Calculated properties

According to r²SCAN+rVV10, Yb3PtN (Pm-3m) has a magnetic moment of 0.19 μB per atom.